Simulation summary

Sr$_4$Al$_6$MoO$_{16}$ (space group I$\bar{4}$m2) was studied in r2SCAN, where its density equals 3.38 g/cm^3, its decomposition energy ΔE$_d$ (compound minus competing phases) equals 9 meV/atom and its E$_{coh}$ per atom equals 6.15 eV/atom.
Within r2SCAN, Ho4GeSi3 (space group Pmm2) is found to have an unscreened plasma frequency ω$_p$ from the r²SCAN functional of 3.88 eV, a r2SCAN resistivity of a square wire of width 8 nm at 300 K of 17.2 μΩ-cm, a phonon contribution to the resistivity at 77 K (Ziman formula, r2SCAN meta-GGA) of 3.60 μΩ-cm, a r2SCAN Drude scattering time τ at 300 K of 13.0 fs, a phonon-limited TCR at 300 K of 0.373 % per K and a resistivity ratio of the least conductive to the most conductive direction at the r2SCAN level of 6.27.